Simulation summary

Within DFT (LDA), CaGeP$_2$O$_8$ (space group C2/c) (remark: doubtful: it includes the strain energy of another functional's geometry) is found to have a ΔH$_f$ of -2.69 eV/atom.
TiSe$_3$ (titanium triselenide) (space group Cmcm) was studied in rev-vdW-DF2, where its ΔH$_f$ equals -0.86 eV/atom.